compound  functional  remark  minimum adatom–Cl distance at the TS of the lowest-barrier hop [Å]  elevation above the unadsorbed surface's outermost atom at the activated state of the easiest hop [Å]  Bader charge at the transition state for the most favourable hop [e]  magnitude of the adatom's Hirshfeld magnetic moment (spin only) at the easiest hop's transition state [μB]
a single Pb adatom on Si(100)-(2×1), with one Cl on each dimer atom  r²SCAN+rVV10  may depend on the cell and k-mesh  2.76  1.55  0.70  0.88